Relaxed structures from a DFT study of Al on In's site at the P core of the 90° Shockley partial in InP (F-43m)

They can include metastable forms and reference structures, such as a clean host or a free molecule. Learned potentials proposed many of the starting structures, and made any amorphous part.

The defect in the dipole's cell (AlIn287P288, charge +2), relaxed in r2SCAN:
576
Lattice="20.4103 -20.5032 0.021 22.9027 20.5032 -0.0398 0 0 16.707" pbc="T T T"
P 16.274 -14.101 0.014
In 18.694 -13.244 0.012
P 11.415 -10.692 0.026
P 18.673 -10.682 0.006
P 21.139 -7.265 0.001
P 28.302 -7.256 -0.003
In 8.958 -6.384 0.013
In 23.549 -6.398 -0.001
In 30.7 -6.419 0.019
P 30.775 -3.854 -0.001
P 37.694 -3.921 0.003
P 8.87 -3.816 0.008
In 3.966 -2.992 0.004
In 18.928 -2.997 -0.004
P 19.325 -0.454 0
In 1.111 0.427 0.003
In 8.259 0.435 0.018
P 36.866 2.926 0.008
P 22.055 2.987 -0.015
In 39.283 3.844 -0.018
In 24.477 3.866 -0.018
P 17.424 6.438 -0.002
P 24.59 6.42 -0.009
In 34.3 7.224 0.002
In 19.824 7.28 -0.011
In 27.013 7.264 -0.002
P 12.649 9.808 -0.019
P 19.835 9.83 0
P 27.051 9.825 -0.006
In 15.046 10.637 0.025
In 22.233 10.69 -0.012
In 29.474 10.671 0.01
P 22.182 13.248 -0.016
P 29.447 13.239 -0.014
In 17.393 14.035 -0.003
In 24.587 14.098 -0.022
In 19.641 17.494 -0.027
P 3.544 -0.45 0.059
In 14.642 0.634 0.133
In 31.859 3.735 0.141
P 31.881 6.322 0.053
P 15.009 13.181 0.08
In 33.17 -3.066 0.294
P 33.855 -0.585 0.984
In 11.919 0.659 1.591
P 35.958 -0.614 1.777
In 12.666 -6.333 2.039
P 12.734 -3.74 1.95
P 30.192 -0.446 1.997
In 25.386 0.447 1.983
In 40.854 0.446 2.044
P 11.426 3.109 2.006
In 6.762 3.899 2.024
In 9.06 7.301 2.027
P 17.628 -17.51 2.095
In 20.037 -16.648 2.098
P 19.914 -14.095 2.095
P 27.088 -14.063 2.073
In 15.012 -13.296 2.103
In 22.317 -13.236 2.091
P 15.029 -10.71 2.096
P 22.289 -10.68 2.088
P 29.447 -10.668 2.075
In 31.857 -9.886 2.083
In 10.211 -9.792 2.117
In 17.456 -9.841 2.096
In 24.687 -9.811 2.087
P 31.845 -7.352 2.085
P 17.516 -7.269 2.099
P 24.732 -7.255 2.083
P 10.227 -7.2 2.102
In 19.945 -6.414 2.09
In 27.132 -6.399 2.081
P 20.1 -3.851 2.092
P 5.227 -3.827 2.104
P 27.257 -3.838 2.07
In 36.508 -3.128 2.1
In 7.649 -2.951 2.13
In 15.254 -2.979 2.059
In 22.528 -2.972 2.075
In 29.657 -2.995 2.091
P 15.776 -0.451 2.138
P 22.938 -0.43 2.052
In 4.784 0.433 2.113
In 18.208 0.438 2.095
P 4.406 2.976 2.074
P 18.475 2.984 2.079
P 25.693 2.994 2.056
In 35.498 3.662 2.092
In 28.148 3.826 2.066
In 20.885 3.855 2.075
In 13.8 3.989 2.071
P 35.489 6.271 2.076
P 20.991 6.41 2.081
P 28.233 6.391 2.079
P 13.839 6.506 2.08
In 30.673 7.217 2.136
In 16.252 7.281 2.091
In 23.397 7.279 2.08
P 16.245 9.821 2.112
P 23.431 9.838 2.08
P 30.702 9.802 2.098
In 18.639 10.669 2.091
In 25.844 10.692 2.08
P 18.588 13.219 2.092
P 25.811 13.255 2.071
In 20.974 14.087 2.076
In 28.228 14.11 2.075
P 20.843 16.643 2.06
In 23.23 17.508 2.051
P 22.855 20.056 2.05
In 34.229 -6.543 2.215
P 7.268 -0.397 2.209
P 32.986 2.718 2.269
P 34.171 -4.01 2.39
Al 32.349 0.391 2.593
P 12.216 -0.429 3.922
In 28.866 0.437 4.003
In 37.094 0.424 4.005
In 11.595 -2.948 4.104
P 26.474 -0.433 4.107
P 39.576 -0.438 4.063
P 14.909 2.996 4.135
In 39.285 3.833 4.134
In 24.49 3.857 4.147
In 10.288 3.986 4.127
P 10.258 6.51 4.123
P 24.446 16.648 4.144
In 19.641 17.526 4.135
P 21.237 -17.52 4.183
In 23.63 -16.651 4.182
P 16.274 -14.111 4.184
P 23.508 -14.102 4.18
In 18.694 -13.251 4.181
In 25.897 -13.239 4.173
P 11.418 -10.702 4.196
P 18.677 -10.691 4.178
P 25.857 -10.691 4.173
In 28.25 -9.854 4.167
In 13.831 -9.792 4.175
In 21.09 -9.832 4.176
P 21.145 -7.273 4.172
P 28.255 -7.314 4.169
P 13.861 -7.201 4.156
In 30.667 -6.576 4.179
In 16.312 -6.382 4.181
In 23.551 -6.4 4.167
In 9.023 -6.288 4.195
P 30.667 -4.053 4.151
P 37.704 -3.897 4.199
P 16.428 -3.81 4.186
P 23.698 -3.844 4.159
P 9.046 -3.673 4.195
In 3.947 -3.001 4.185
In 18.9 -2.978 4.172
In 26.104 -2.978 4.152
P 3.569 -0.452 4.169
P 19.312 -0.436 4.209
In 1.149 0.434 4.154
In 14.653 0.447 4.24
In 21.765 0.437 4.157
P 22.067 2.986 4.157
P 29.335 2.956 4.179
P 36.845 2.963 4.155
P 7.909 3.126 4.155
In 17.316 3.848 4.171
P 31.879 6.308 4.237
P 17.402 6.4 4.18
P 24.604 6.418 4.161
In 34.302 7.21 4.166
In 12.657 7.318 4.173
In 19.803 7.257 4.172
In 27.026 7.275 4.164
P 12.641 9.849 4.172
P 19.826 9.811 4.175
P 27.072 9.843 4.165
In 15.054 10.629 4.211
In 22.224 10.679 4.17
In 29.497 10.708 4.177
P 22.177 13.237 4.164
P 29.501 13.294 4.16
In 17.396 14.052 4.185
In 24.579 14.09 4.158
In 8.252 0.62 4.339
In 31.841 3.72 4.324
P 15.027 13.165 4.263
In 32.949 -3.083 4.446
P 32.292 -0.564 4.957
In 10.948 0.635 5.837
P 30.237 -0.606 5.893
P 27.216 -3.876 6.25
P 20.109 -3.849 6.247
In 29.615 -3.097 6.216
In 22.535 -2.975 6.247
P 36.148 -0.504 6.15
P 22.946 -0.435 6.237
In 40.827 0.433 6.154
In 25.366 0.46 6.22
P 25.675 3.004 6.246
P 11.425 3.093 6.205
In 20.888 3.846 6.246
In 13.841 3.895 6.249
In 28.114 3.856 6.241
P 13.831 6.439 6.244
In 9.063 7.302 6.228
P 25.804 13.242 6.245
In 20.974 14.096 6.249
In 28.22 14.091 6.245
P 20.838 16.655 6.228
In 23.227 17.521 6.229
P 22.865 20.072 6.194
P 17.603 -17.519 6.265
In 20.02 -16.661 6.269
P 19.903 -14.105 6.272
P 27.086 -14.057 6.273
In 15.07 -13.233 6.273
In 22.308 -13.247 6.27
P 15.054 -10.665 6.26
P 22.28 -10.689 6.267
P 29.45 -10.662 6.259
In 31.854 -9.856 6.287
In 10.216 -9.795 6.283
In 17.479 -9.821 6.264
In 24.677 -9.821 6.258
P 17.532 -7.259 6.255
P 24.716 -7.267 6.259
P 31.844 -7.32 6.294
P 10.231 -7.202 6.282
In 19.957 -6.407 6.257
In 27.117 -6.43 6.259
In 12.669 -6.328 6.266
P 5.21 -3.851 6.267
P 12.738 -3.731 6.269
In 36.511 -3.051 6.277
In 7.628 -2.974 6.271
In 15.247 -2.929 6.298
P 7.068 -0.451 6.323
In 4.661 0.44 6.276
In 18.109 0.436 6.301
P 4.394 2.988 6.255
P 18.477 2.978 6.255
In 35.635 3.834 6.287
In 6.755 3.905 6.281
P 20.995 6.404 6.256
P 28.226 6.412 6.26
P 35.555 6.394 6.259
In 30.666 7.237 6.3
In 16.234 7.264 6.273
In 23.401 7.27 6.25
P 16.241 9.807 6.297
P 23.432 9.829 6.255
P 30.701 9.816 6.269
In 18.637 10.658 6.264
In 25.844 10.68 6.253
P 18.594 13.207 6.264
In 34.232 -6.501 6.358
P 15.637 -0.384 6.414
P 33.214 2.931 6.433
P 34.181 -3.956 6.466
In 33.85 0.452 6.761
P 10.533 -0.476 8.097
P 26.651 -0.426 8.239
In 29.149 0.442 8.163
In 37.368 0.407 8.186
In 25.889 -13.194 8.35
P 25.873 -10.648 8.348
In 28.273 -9.804 8.344
P 28.302 -7.253 8.35
P 13.896 -7.24 8.33
In 16.337 -6.406 8.348
In 23.55 -6.395 8.347
P 16.486 -3.847 8.34
P 23.702 -3.833 8.338
In 11.28 -2.958 8.273
In 18.934 -2.99 8.342
In 26.112 -2.953 8.328
P 19.361 -0.454 8.328
P 39.757 -0.452 8.289
In 1.131 0.427 8.349
In 21.771 0.442 8.314
P 7.931 2.998 8.342
P 22.066 2.99 8.337
P 29.388 2.982 8.303
P 15.007 3.11 8.344
In 10.279 3.934 8.32
In 17.384 3.914 8.35
In 24.484 3.866 8.335
In 39.296 3.85 8.331
P 24.596 6.42 8.344
P 10.252 6.468 8.309
In 12.655 7.275 8.334
In 19.835 7.292 8.347
P 12.647 9.81 8.338
P 27.051 9.824 8.348
In 22.238 10.697 8.344
P 29.441 13.231 8.341
P 22.185 13.255 8.339
In 17.393 14.032 8.349
In 24.59 14.103 8.335
P 24.46 16.662 8.318
In 19.642 17.495 8.325
P 21.223 -17.524 8.358
In 23.613 -16.654 8.365
P 16.282 -14.095 8.366
P 23.511 -14.098 8.357
In 18.701 -13.24 8.363
P 11.418 -10.68 8.379
P 18.677 -10.678 8.358
In 13.843 -9.814 8.355
In 21.091 -9.823 8.355
P 21.14 -7.261 8.352
In 8.952 -6.398 8.375
In 30.7 -6.416 8.37
P 30.781 -3.851 8.353
P 37.696 -3.926 8.354
P 8.858 -3.836 8.379
In 3.969 -2.989 8.365
P 3.577 -0.441 8.4
In 8.168 0.438 8.439
P 36.882 2.936 8.355
P 31.883 6.351 8.394
P 17.441 6.453 8.357
In 34.307 7.239 8.351
In 27.018 7.263 8.352
P 19.841 9.84 8.355
In 15.041 10.648 8.381
In 29.474 10.664 8.36
P 15.002 13.195 8.432
In 31.868 3.773 8.469
In 33.184 -3.079 8.637
In 14.549 0.6 8.551
P 33.923 -0.608 9.228
In 12.062 0.605 9.823
P 35.99 -0.624 10.095
P 12.761 -3.736 10.29
P 30.045 -0.491 10.346
In 25.394 0.447 10.329
P 17.629 -17.51 10.449
P 19.914 -14.097 10.449
P 27.079 -14.052 10.425
In 22.317 -13.24 10.447
P 15.038 -10.694 10.449
P 22.285 -10.684 10.441
P 29.445 -10.662 10.429
In 31.855 -9.88 10.438
In 17.464 -9.831 10.449
In 24.682 -9.817 10.44
P 17.52 -7.262 10.45
P 24.719 -7.262 10.436
P 31.842 -7.346 10.44
In 19.947 -6.408 10.442
In 27.117 -6.413 10.434
In 12.675 -6.321 10.387
P 27.224 -3.856 10.421
P 20.101 -3.845 10.442
In 22.529 -2.968 10.424
In 29.621 -3.031 10.438
In 15.286 -2.938 10.408
P 22.947 -0.427 10.398
In 18.287 0.429 10.446
In 40.86 0.446 10.401
P 4.385 2.975 10.429
P 11.428 3.042 10.378
P 18.508 2.984 10.431
P 25.703 2.993 10.41
In 35.544 3.715 10.44
In 28.16 3.822 10.421
In 6.736 3.91 10.402
In 20.902 3.859 10.431
In 13.786 3.961 10.4
P 35.508 6.311 10.428
P 21.004 6.414 10.435
P 28.24 6.389 10.433
P 13.841 6.488 10.435
In 9.054 7.306 10.388
In 16.247 7.282 10.443
In 23.406 7.282 10.435
P 23.436 9.84 10.435
In 18.637 10.671 10.445
In 25.847 10.694 10.436
P 18.586 13.222 10.448
P 25.812 13.256 10.427
In 20.973 14.09 10.431
In 28.229 14.109 10.433
P 20.841 16.646 10.415
In 23.229 17.511 10.407
P 22.866 20.061 10.4
In 20.038 -16.65 10.452
In 15.03 -13.275 10.456
In 10.215 -9.783 10.473
P 10.235 -7.194 10.459
P 5.224 -3.83 10.463
In 36.511 -3.134 10.453
In 7.643 -2.938 10.501
P 15.913 -0.447 10.456
In 4.774 0.433 10.495
In 30.676 7.227 10.488
P 16.243 9.824 10.465
P 30.706 9.809 10.452
In 34.225 -6.529 10.572
P 7.227 -0.395 10.625
P 33.032 2.882 10.61
P 34.163 -3.994 10.759
In 32.351 0.413 10.992
P 12.336 -0.436 12.193
In 11.638 -2.903 12.439
P 39.56 -0.437 12.415
In 28.822 0.431 12.382
In 37.068 0.423 12.361
P 21.228 -17.522 12.543
In 23.622 -16.658 12.544
P 16.275 -14.111 12.538
P 23.505 -14.106 12.537
In 18.695 -13.252 12.536
In 25.894 -13.241 12.53
P 18.676 -10.691 12.533
P 25.852 -10.693 12.528
In 28.245 -9.857 12.521
In 13.834 -9.784 12.529
In 21.089 -9.833 12.53
P 21.139 -7.273 12.527
P 28.246 -7.319 12.523
P 13.865 -7.196 12.507
In 30.658 -6.582 12.535
In 16.315 -6.378 12.534
In 23.543 -6.403 12.523
In 9.03 -6.262 12.548
P 30.64 -4.061 12.511
P 16.436 -3.809 12.538
P 23.683 -3.846 12.515
In 3.941 -2.999 12.541
In 18.907 -2.974 12.527
In 26.088 -2.983 12.508
P 3.555 -0.452 12.546
P 26.436 -0.436 12.477
In 1.141 0.432 12.52
In 14.722 0.411 12.519
In 21.803 0.437 12.523
P 29.35 2.948 12.534
P 14.927 2.978 12.464
P 22.08 2.988 12.515
P 36.847 2.966 12.512
P 7.874 3.103 12.499
In 17.315 3.845 12.504
In 39.288 3.832 12.491
In 24.501 3.856 12.504
In 10.252 3.964 12.46
P 17.408 6.399 12.526
P 24.612 6.418 12.516
P 10.254 6.498 12.471
In 34.308 7.222 12.523
In 12.649 7.313 12.515
In 19.806 7.258 12.52
In 27.033 7.276 12.518
P 12.639 9.846 12.524
P 19.827 9.812 12.528
P 27.078 9.845 12.519
In 22.224 10.68 12.522
In 29.503 10.713 12.533
P 22.175 13.237 12.517
P 29.511 13.299 12.515
In 17.393 14.052 12.54
In 24.577 14.091 12.512
P 24.441 16.647 12.499
In 19.637 17.528 12.49
P 11.421 -10.693 12.553
P 37.7 -3.896 12.557
P 9.069 -3.649 12.551
P 19.365 -0.44 12.573
P 31.877 6.34 12.602
In 15.05 10.631 12.562
P 15.023 13.168 12.618
In 8.352 0.589 12.737
In 31.846 3.761 12.695
In 32.925 -3.117 12.84
P 32.248 -0.631 13.478
In 10.862 0.622 13.952
P 30.168 -0.628 14.292
P 36.102 -0.504 14.514
In 40.805 0.429 14.513
P 11.428 3.057 14.518
In 13.805 3.895 14.534
P 17.597 -17.521 14.626
In 20.015 -16.664 14.628
P 19.9 -14.107 14.629
P 27.084 -14.059 14.63
In 22.306 -13.251 14.625
In 15.067 -13.234 14.627
P 15.052 -10.665 14.615
P 22.275 -10.693 14.622
P 29.448 -10.663 14.612
In 31.852 -9.859 14.638
In 10.215 -9.791 14.64
In 17.477 -9.822 14.619
In 24.673 -9.828 14.615
P 17.529 -7.259 14.611
P 24.705 -7.275 14.614
P 31.842 -7.322 14.649
P 10.232 -7.199 14.632
In 19.955 -6.409 14.615
In 27.105 -6.444 14.615
In 12.67 -6.327 14.616
P 5.209 -3.854 14.617
P 27.186 -3.892 14.608
P 20.105 -3.85 14.609
P 12.741 -3.736 14.617
In 29.578 -3.12 14.581
In 22.532 -2.977 14.61
In 36.505 -3.048 14.633
In 7.619 -2.946 14.612
In 15.244 -2.949 14.648
P 22.945 -0.436 14.621
In 18.14 0.435 14.642
In 25.363 0.459 14.604
P 4.389 2.982 14.616
P 18.472 2.979 14.601
P 25.679 3.003 14.605
In 20.886 3.845 14.597
In 35.631 3.83 14.643
In 6.751 3.9 14.607
In 28.12 3.853 14.595
P 13.834 6.437 14.585
P 20.993 6.403 14.607
P 28.226 6.411 14.616
P 35.553 6.391 14.614
In 9.06 7.3 14.569
In 16.234 7.261 14.612
In 23.4 7.268 14.601
P 16.242 9.804 14.645
P 23.431 9.827 14.607
P 30.701 9.819 14.63
In 18.636 10.657 14.616
In 25.844 10.678 14.605
P 18.592 13.207 14.619
P 25.805 13.239 14.597
In 20.972 14.095 14.602
In 28.22 14.091 14.595
P 20.834 16.654 14.581
In 23.222 17.52 14.584
P 22.845 20.07 14.555
In 34.233 -6.512 14.722
P 7.036 -0.445 14.69
P 15.662 -0.401 14.736
In 4.654 0.429 14.662
In 30.664 7.24 14.673
P 34.183 -3.968 14.845
P 33.21 2.928 14.8
In 33.816 0.451 15.208
P 10.705 -0.424 16.374
In 11.295 -2.939 16.619
P 39.731 -0.455 16.649
P 26.661 -0.429 16.617
In 29.157 0.433 16.55
In 37.334 0.394 16.551
In 10.286 3.939 16.597
P 21.225 -17.522 16.716
In 23.618 -16.654 16.718
P 23.512 -14.098 16.714
In 25.892 -13.199 16.704
P 25.874 -10.652 16.705
In 13.838 -9.82 16.711
In 21.087 -9.826 16.71
In 28.273 -9.808 16.698
P 13.89 -7.243 16.686
In 16.332 -6.413 16.706
P 16.477 -3.851 16.702
P 23.701 -3.836 16.7
In 26.11 -2.955 16.695
In 21.748 0.44 16.687
P 7.948 2.991 16.673
P 29.375 2.976 16.662
P 14.947 3.138 16.68
In 17.368 3.897 16.69
P 10.256 6.471 16.652
In 12.658 7.274 16.671
P 24.458 16.657 16.669
